{"formula": "cubic RbMnC₃N₃", "sg": "Fm3̄m", "xc": "SevenNet-0 (machine-learned potential)", "E_f [eV atom⁻¹]": -0.2}
{"formula": "CuAg5", "sg": "Cmmm", "case": "+3% biaxial strain in the (001) plane, other dimensions held", "xc": "DFT-r2SCAN", "remark": "doubtful: the k-mesh, or the interpolation on it, may be too coarse", "N(E) within ~0.2 eV of EF [states/eV per atom]": 0.286}